Simulation summary

Task: estimate the PBEsol result for TiH2 (P42/mnm) (remark: without LO-TO splitting).
Answer: highest zone-center phonon 1783 cm⁻¹